Crystal & Space group & Case & Method & Remark & Highest Γ-point phonon frequency [cm^-1] \\
\hline
tetragonal TiAu$_{4}$ & I4/m, tetragonal & (110) biaxial strain, ε = +0.8% & PET-OMAD-S (machine-learned potential) & without LO-TO splitting & 196 \\